Calculated properties

| Compound | Space group | Case | Method | Remark | Result |
|---|---|---|---|---|---|
| aqueous Zn(OH)(H₂O)₂-TeH + HBr reaction (Zn–Te cleavage, ZnTe cluster model) | - | 3 additional explicit water molecules, 1 M preassociated etchant, incoming ligand binds to the metal first | ωB97M-V/C-PCM//B3LYP-D4 | this method missed its lab check; the metal has fewer neighbors than in many solids, so may react far more easily than its film; the metal may hold too few waters; ωB97M-V's barriers on metals are below measured ones | Gibbs energy barrier at 25 °C (largest rise from the reactants or any minimum reached first) 44.2 kJ/mol; log10 of the Eyring rate per bond in s⁻¹ (25 °C, 1 mol/L of preassociated etchant) 5.0 |
| gas-phase formation of Ta(NH₂)₃I₂ and HI from Ta(NH₂)₂I₃ and NH₃ by protonolysis | - | - | CCSD(T)//ωB97X-D3(BJ) | the same calculation in ωB97M-V missed its lab check on transition metals' reaction enthalpies | reaction enthalpy at 298 K 40.8 kJ/mol |
| amorphous In-Ga-Zn oxide (In:Ga:Zn = 1:1:4) | - | O atom (bonded to 1 In, 1 Ga and 1 Zn; 3.47 Å from the defect) at an O vacancy holding one H (charge -1; as H on metal; the missing O was bonded to 1 Ga and 2 Zn; nearest metals Zn at 1.4 Å, Ga at 1.8 Å, Zn at 2.0 Å, Zn at 3.4 Å and In at 3.6 Å) | r²SCAN | not checked against measurements; a learned potential made the glass; it may ionize in a larger cell; metals trap two of the electrons, and in HSE06 such forms are almost never as stable as charge +1; without the cell's charged background, about 0.2 eV higher per unit of positive charge; with the core hole its sign may differ | initial-state O 1s binding-energy shift (relative to its element's mean in the defect-free film) -0.65 eV; initial-state O 1s binding-energy shift (relative to the same atom without the defect) -0.27 eV |
| bare GaN(10-10) | - | surface Ga atom (bonded to 3 N, and to O of the adsorbate; level with the adsorbate-free surface's top heavy atom; Ga-N 1.87 to 1.95 Å, Ga-adsorbate O 2.16 Å) beside intact adsorbed CO2, coverage 1.01 per nm² | r2SCAN on r2SCAN+rVV10 geometries | - | Bader charge of Ga (ground state) 1.66 e; Bader charge of Ga (with the core hole, counting its charge) 1.94 e |
| CH₃CHCH₂* → CH₂CHCH₂* + H* on Ir(211) precovered with 7.3 CO/nm² | - | lateral cell area: 1.09 nm² | optB88-vdW//rev-vdW-DF2 | the same calculation in rev-vdW-DF2 missed its lab check on clean surfaces' barriers; the layer has a lower arrangement that the search missed; the barrier may be too high, as the path starts above the reactants' lowest state; the layer rearranges into a higher form than its reference, and a lower one may exist | energy of the transition state less that on the clean surface, both relative to the gas 0.71 eV |
| amorphous Ga-Zn-O with Ga:Zn = 1:1 | - | O atom (bonded to 1 Ga and 2 Zn; 2.89 Å from the defect) at an O vacancy with one H 2.2 Å away (charge -1; as H on metal; the missing O was bonded to 2 Ga and 2 Zn; the metals nearest to the vacant site are Ga at 1.4 Å, Ga at 1.6 Å, Zn at 2.1 Å, Zn at 2.6 Å and Zn at 2.7 Å) | HSE06 on r2SCAN geometries | such values missed their lab check; a learned potential made the glass; metals trap two of the electrons | quadrupole coupling C_Q of ¹⁷O -4.41 MHz |
| gaseous La(NH2)2 | - | name: diamidolanthanum | G0W0@ωB97X-D3(BJ)//ωB97X-D3(BJ) | not checked against measurements | binding energy of occupied level 7 (counted from the highest, with levels of like energy grouped) 23.8 eV; binding energy of occupied level 8 (counted from the highest, with levels of like energy grouped) 24.3 eV; binding energy of occupied level 9 (counted from the highest, with levels of like energy grouped) 25.4 eV; binding energy of occupied level 10 (counted from the highest, with levels of like energy grouped) 26.2 eV |
| W | Pm3̄n, #223 | bound vacancy–phosphorus pair, minimum-energy W site, vacancies in thermal equilibrium, under P2 at 1 bar, with no compound allowed to form | PBEsol on rescaled r2SCAN geometries | not checked against measurements; beyond the dilute limit, so only a formal value | log10 of the solubility in P atoms per host atom (100 °C) 1.9; log10 of the solubility in P atoms per host atom (400 °C) -0.6; log10 of the solubility in P atoms per host atom (800 °C) -1.7 |
| amorphous In-Zn-O with In:Zn = 1:5 | - | Zn atom (bonded to 4 O; 2.41 Å from the defect) at an O vacancy (charge +2; the missing O was bonded to 4 Zn; nearest metals Zn at 2.1 Å, Zn at 2.4 Å, Zn at 2.5 Å, Zn at 3.1 Å and Zn at 3.2 Å) | r²SCAN | not checked against measurements; a learned potential made the glass; includes a lasting rearrangement of the glass; without the cell's charged background, about 0.2 eV higher per unit of positive charge; with the core hole its sign may differ | initial-state Zn 1s binding-energy shift (relative to its element's mean in the defect-free film) 0.24 eV; initial-state Zn 1s binding-energy shift (relative to the same atom without the defect) 0.49 eV |
| bare AlN(101̄0) surface | - | band of the antisymmetric Al-N stretch of N bonded to three Al and Si (mixed with the skeletal bend at Al bonded to four N; the higher in wavenumber of 2 such; 2 modes per cell) at the reacting site after the step SiMe3(NMe2) → SiMe3* + NMe2*, A_cell = 0.9 nm² | r2SCAN+rVV10 | not checked against measurements; the product may have lower forms | infrared intensity (per cell, field normal to the surface) 0.0 km/mol |
| an intermediate of the gas-phase ligand exchange Ru(MeCp)2 + AlCl3 → Ru(MeCp)Cl + Al(MeCp)Cl2 | - | singlet, with both the old and the new bonds | ωB97X-D3(BJ) | - | Ru-C distance (bond that the reaction breaks) 2.35 Å; Ru-C Mayer bond order (bond that the reaction breaks) 0.81; Al-Cl distance (bond that the reaction breaks) 2.19 Å; Al-Cl Mayer bond order (bond that the reaction breaks) 0.77; Ru-Cl distance (bond that the reaction forms) 2.45 Å; Ru-Cl Mayer bond order (bond that the reaction forms) 0.49 |
| intermediate of the gas-phase reaction Mo(N(CH3)2)4 + cyclo[OSiH2OSiH2] → Mo(OSiH2OSiH2N(CH3)2)(N(CH3)2)3 | - | singlet, with both the old and the new bonds; second reactant: a molecular model of a siloxane ring of two Si; surface modeled: silica | ωB97M-V//ωB97X-D3(BJ) (ωB97X-V for some structures) | not checked against measurements | enthalpy at 298 K relative to the separated reactants -86.8 kJ/mol |
| WC | P6̄m2, #187 | Ptᵢ diffusion | RPBE on r2SCAN geometries | not checked against measurements | migration barrier (within the (001) plane) 1.70 eV; upper bound on the migration barrier (in all three dimensions) 3.74 eV; solution energy at the highest saddle (against bulk Pt) 13.18 eV; energy of the true interstitial above the lowest form, where it takes a host atom's site 0.26 eV; migration barrier as a true interstitial, never resting on a host atom's site 3.85 eV |
| rock-salt-structured MgO with Mg-site Zn substitution (4 in 16 f.u.) | - | one quasi-random cell, stress-free, space group Fmm2, pseudocubic axes a ≤ b ≤ c | PBEsol on r2SCAN+rVV10 geometries | this method missed its lab check | optical permittivity along a 3.62; optical permittivity along b 3.57; optical permittivity along c 3.57 |
| H_i near the o-HfO₂(100)/a-SiO₂ interface | - | z = 1.8 Å into a-SiO₂ (z = 0 at interface 1), nearest bonded atoms 1 O at q = +1 and 1 Si at q = -1 | HISS | one site in one model; the H stays a proton, with its electrons on the stack's own atoms; the same calculation in HSE06 missed its lab check | effective correlation energy U (charge 0) -2.88 eV |
| loss of one I atom from adsorbed AlFI to the surface, forming AlF* and I*, on Al-terminated Ni₂Al₃(101̄1) | - | - | optB88-vdW//rev-vdW-DF2 | this method puts whole depositions too far uphill | reaction energy (each species adsorbed separately) -0.49 eV |